DFT results

| formula | system | method | remark | result |
|---|---|---|---|---|
| amorphous Al2O3 with 7.2 OH per nm² | bis(ethylbenzene)molybdenum adsorbed on a full inhibitor layer of (dimethylamino)trimethylsilane (bound by SiMe3(NMe2) + H* → SiC3H9* + C2H7N; 2.7 per nm²), less one molecule per cell,, 1.11 nm² cell | transition-state theory on r2SCAN+rVV10 | not checked against measurements; crowded by its periodic images; one patch of a glass that a learned potential made; the slab has a lower form; with estimated vibrations | Arrhenius activation energy of molecular desorption (250 °C) 0.84 eV; log10 of the prefactor of molecular desorption in s⁻¹ (250 °C) 18.4; log10 of the rate constant of molecular desorption in s⁻¹ (150 °C) 8.4; log10 of the rate constant of molecular desorption in s⁻¹ (250 °C) 10.4; log10 of the rate constant of molecular desorption in s⁻¹ (350 °C) 11.6 |
| low-density amorphous structure of InGaZnO4 at 4.75 grams per cubic centimetre | In atom (bonded to 5 O; 3.92 Å from the defect) at an O vacancy (charge 0; the missing O was bonded to 2 In, 1 Ga and 1 Zn; nearest metals Zn at 1.8 Å, Ga at 1.9 Å, In at 2.6 Å, In at 2.6 Å and Ga at 3.3 Å) | LAK on r2SCAN geometries | such values missed their lab check, which had only other elements; a learned potential made the glass; the sign means little, as η is near 1 | quadrupole coupling C_Q of ¹¹⁵In -230 MHz |
| dissociation of adsorbed HCN to adsorbed CN and H on Sc/Si-terminated ScSi(010) (unit cell with c < a < b) | - | rev-vdW-DF2 | the program warned about an electronic state | C-H distance in the transition state (breaking bond) 1.42 Å; magnitude of the transition state's imaginary frequency (rigid slab) 662 cm-1; net Bader charge on the adsorbate in the transition state -1.24 e; zero-point correction to the forward barrier -0.16 eV |
| Zn dissolved interstitially in a-SiCN:H with 39% H | q = 0, mean over supercells | r2SCAN | the glass is a bond-switching model | Bader charge of Zn (at the transition state of migration) 0.41 e; net spin moment (at the transition state of migration) 0 μB; distance from Zn to its nearest atom (at the transition state of migration) 1.74 Å; strain energy of the glass (at the transition state of migration) 2.35 eV |